[r²SCAN] ordered Sn₀.₇₅Ge₀.₂₅O₂ (space group Immm), (001) in-plane biaxial strain of -1.6%: energy at which optical absorption first reaches 10 per micrometre = 4.340 eV, R(589 nm) = 11.22 %, index of refraction at 589 nm = 2.007, extinction coefficient at 589 nm = 0.000, index of refraction at 193 nm = 2.251, extinction coefficient at 193 nm = 0.321
[EV93] ilmenite-type CuVO₃ (space group R-3): energy at which optical absorption first reaches 10 per micrometre = 0.980 eV, R(589 nm) = 50.39 %, index of refraction at 589 nm = 2.552, extinction coefficient at 589 nm = 2.821, index of refraction at 193 nm = 2.128, extinction coefficient at 193 nm = 0.709
[r²SCAN] AgYS₂ (space group R3m): energy at which optical absorption first reaches 10 per micrometre = 2.913 eV, R(589 nm) = 22.61 %, index of refraction at 589 nm = 2.813, extinction coefficient at 589 nm = 0.000, index of refraction at 193 nm = 2.451, extinction coefficient at 193 nm = 1.895
[GGA-PBEsol] Zn5HgSe3Te3 (space group P3m1): energy at which optical absorption first reaches 10 per micrometre = 2.434 eV, R(589 nm) = 29.06 %, index of refraction at 589 nm = 3.311, extinction coefficient at 589 nm = 0.291, index of refraction at 193 nm = 1.616, extinction coefficient at 193 nm = 2.408